According to r2SCAN, GaB2P3 (space group P3m1) (at 8 GPa) has a dilatation ΔV/V of -5.460 %.